First-principles data

* Mo at the coincidence interface of Rh(111) with bcc Ta(110), one solute atom per 0.75 nm², matched at 6:5 surface cells, rotated by 19.5°, Ta strained by -0.4% and -2.4%: r2SCAN (remark: not checked against measurements; an idealized interface, with no sites tried inside the Ta; the host has moments that may be an artifact; the conductor would break within itself first) ΔE_seg at the Ta fracture surface, referenced to the substitutional solute in bulk Rh (< 0 favors segregation) 2.24 eV